Calculated properties

r2SCAN+rVV10 predicts that BCl3 adsorbed on GaAs(110), with one OH on each top Ga and one H on each top As (coverage 0.74 per nm², intact) (remark: the surface is metastable, as it has a lower form; at best metastable, as a reacted form is lower in r2SCAN+rVV10) has a shortest bond from adsorbate B to surface O of 1.47 Å, a shortest hydrogen bond (O-H···Cl, from the surface's H to the acceptor) of 2.43 Å and a largest change in B-Cl bond length on adsorption of 0.134 Å.